Computed values

Compound & Symmetry & Method & Result & experimental value \\
\hline
Hf₃B₄C & R3̄m, #166 & r2SCAN+rVV10 & mass density 11.69 g/cm³; E_coh per atom 7.70 eV per atom; DOS at the Fermi level 0.095 per eV per atom & - \\
GaZnRh₂ & Fm3̄m, #225 & DFT-r2SCAN & mass density 10.61 g/cm³; decomposition energy ΔEd (compound minus competing phases) -15 meV per atom; E_coh per atom 4.47 eV per atom; DOS at the Fermi level 0.27 per eV per atom & - \\
Ti₃P & I4̄, #82 & DFT-r2SCAN & mass density 4.72 g/cm³; decomposition energy ΔEd (compound minus competing phases) 16 meV per atom; E_coh per atom 5.27 eV per atom; DOS at the Fermi level 0.62 per eV per atom & Ti3P (P42/n): density 4.64 g/cm³ (X-ray) \\
Be₅Pt₃Ti₄ & Amm2, #38 & DFT-r2SCAN & mass density 8.88 g/cm³; E_coh per atom 5.21 eV per atom; DOS at the Fermi level 0.623 per eV per atom & - \\